Simulation summary

Task: estimate the r2SCAN+rVV10 result for Cs2HgPtBr6 [I4/mmm].
Answer: atomic volume 33.6 Å^3/atom

Task: estimate the HSE result for Hf2O7Sm2 [Fd-3m].
Answer: crystallographic density Dx 8.63 g/cm^3 and energy relative to competing phases -33 meV/atom